At the r2SCAN level, Co5Zn2GaB2 in P4/mbm shows a reflectance (λ = 450 nm) of 42 %, a reflectance (λ = 550 nm) of 50 %, a reflectance (λ = 633 nm) of 54 % and a reflectance (λ = 650 nm) of 53 %.
According to r2SCAN, AsCu8Ge2 in Immm has a Cu 3d contribution to N(EF) in states per eV per Cu atom of 0.10, a Ge 4s contribution to N(EF) in states per eV per Ge atom of 0.070, a Ge 4p contribution to N(EF) in states per eV per Ge atom of 0.44, an As 4s contribution to N(EF) in states per eV per As atom of 0.059 and an As 4p contribution to N(EF) in states per eV per As atom of 0.37.
According to r2SCAN, CsNaO8Os2 in P-3m1 has a mean net atomic charge of Cs from Bader analysis of 0.92 e, a mean net atomic charge of Na from Bader analysis of 0.91 e, a mean net atomic charge of Os from Bader analysis of 2.59 e and a mean net atomic charge of O from Bader analysis of -0.88 e.
At the r2SCAN level, Y6P3TeS2 in C2/m shows a C44 of 84.8 GPa, a C55 of 48.9 GPa, a C66 of 43.4 GPa, a C15 of 21.3 GPa, a C25 of -9.3 GPa and a C35 of -7.1 GPa.
At the r2SCAN level, B2Co3Ta in P6/mmm shows an E_form of -0.3 eV atom⁻¹.
At the r2SCAN+rVV10 level, C16H10CuN12 in P-1 shows an electron effective mass in a direction tilted 14 degrees from the a axis of 37 m₀.
According to r2SCAN, CuO6Y3 in P-1 has a K/G of 2.21, a vl of 6.64 km/s, a vt of 3.52 km/s, an average speed of sound of 3.94 km/s, a Debye temperature θD of 500 K and a κL,min of 1.4 W/m·K.
At the r2SCAN shifted to the HSE06 gap + spin-orbit coupling level, UO2(SeO3) in P21/m shows a n(589 nm) at 37° from c of 1.93, a 589 nm refractive index along an indicatrix axis inclined at 40° to a of 1.98 and a refractive index n along [010] at λ = 589 nm of 2.00.
At the r2SCAN level, Al4BaSr2 in Immm shows a mean atomic volume of 33 Å3/atom.
According to r2SCAN+U, CrNi2O24P6Ti3 in R3 has a zz component of the Cr electric-field-gradient tensor in its principal axis system of 0.66 ×10²¹ V/m², an asymmetry parameter η of the Cr EFG tensor of 0.00, a magnitude of the Cr quadrupole coupling constant of 2.39 MHz and a highest nuclear quadrupole resonance frequency of chromium of 1.19 MHz.
At the r2SCAN+rVV10 shifted to the HSE06 gap level, ordered SiSe0.5S1.5 in Cm shows a 589 nm refractive index along an indicatrix axis inclined at 17° to a of 2.07, a n(589 nm) at 47° from c of 2.15 and a refractive index n along [010] at λ = 589 nm of 2.33.
At the r2SCAN+U level, TlVCl2F in P4/mmm shows a zz component of the Cl electric-field-gradient tensor in its principal axis system of 7.72 ×10²¹ V/m², an asymmetry parameter η of the Cl EFG tensor of 0.32, a magnitude of the Cl quadrupole coupling constant of 15.2 MHz, a highest nuclear quadrupole resonance frequency of chlorine of 7.76 MHz, a zz component of the F electric-field-gradient tensor in its principal axis system of 9.16 ×10²¹ V/m² and an asymmetry parameter η of the F EFG tensor of 0.00.